We ran rigid-ion Morse (force field) on Ca<sub>2</sub>TiSnO<sub>6</sub> (space group P4/mmm) and found that its mean atomic volume is 12.2 Å3/atom.